Computed values

B3LYP-D4/C-PCM predicts that the intermediate formed during F⁻-induced Ta–O scission of the Ta₂O₅ model cluster TaO(OH)₂-OTaO(OH)₂ in water (3 further explicit waters, etchant at 1 mol/L, a path on which the metal first binds the new group; at this point: with the bond whole and a new group other than water on the metal) has a Ta-O distance (bond to the leaving group) of 1.909 Å, a Ta-F distance (new bond) of 1.986 Å and an angle between the new bond and the bond to the leaving group of 163 degrees.